DFT results

Formula & Symmetry & Method & Result \\
\hline
rhombohedral SrNi$_3$ & R$\bar{3}$m & r2SCAN meta-GGA & nearest neighbours (Ni–Ni) 2.35 Å; nearest neighbours (Sr–Ni) 2.83 Å \\
orthorhombic CoIrPt$_{14}$ & Amm2 & r2SCAN meta-GGA & nearest neighbours (Co–Pt) 2.71 Å; nearest neighbours (Ir–Pt) 2.73 Å; nearest neighbours (Pt–Pt) 2.74 Å \\
hexagonal Y$_3$IrIn$_3$Si$_2$ & P$\bar{6}$2m & r2SCAN meta-GGA & nearest neighbours (In–Si) 2.77 Å; nearest neighbours (Ir–In) 2.79 Å; nearest neighbours (Y–Ir) 2.93 Å \\
orthorhombic TaMn$_2$B$_4$ & Immm & r2SCAN meta-GGA & nearest neighbours (B–B) 1.79 Å; nearest neighbours (Mn–B) 2.16 Å; nearest neighbours (Ta–B) 2.37 Å \\
tetragonal LaNbRuGe$_2$ & I$\bar{4}$m2 & r2SCAN meta-GGA & nearest neighbours (Nb–Ge) 2.58 Å; nearest neighbours (Ru–Ge) 2.58 Å; nearest neighbours (La–Ge) 3.22 Å \\
Ba3YTe4 & Cmmm & r²SCAN+rVV10 & nearest neighbours (Y–Te) 3.17 Å; nearest neighbours (Ba–Te) 3.39 Å \\
AmTa2O7 & C2/m & r2SCAN meta-GGA & nearest neighbours (Ta–O) 1.91 Å; nearest neighbours (Am–O) 2.31 Å \\
Ba2MgAg3Sn4 & P-4m2 & r2SCAN meta-GGA & nearest neighbours (Ag–Sn) 2.78 Å; nearest neighbours (Mg–Sn) 2.88 Å; nearest neighbours (Ba–Ag) 3.63 Å \\
monoclinic La$_4$AgIn & P2$_1$/m & r2SCAN meta-GGA & nearest neighbours (La–Ag) 2.96 Å; nearest neighbours (La–In) 3.34 Å \\
Y8Al3Ge9 & C2/m & r2SCAN meta-GGA & nearest neighbours (Ge–Ge) 2.58 Å; nearest neighbours (Al–Ge) 2.65 Å; nearest neighbours (Y–Ge) 2.99 Å \\
hexagonal La$_3$BeVS$_7$ & P6$_3$ & r2SCAN meta-GGA & nearest neighbours (Be–S) 2.10 Å; nearest neighbours (V–S) 2.44 Å; nearest neighbours (La–S) 2.80 Å \\
tetragonal Sr$_2$La$_4$Sn$_3$O$_2$ & I4/mmm & r2SCAN meta-GGA & nearest neighbours (La–O) 2.53 Å; nearest neighbours (Sr–O) 2.66 Å; nearest neighbours (La–Sn) 3.36 Å \\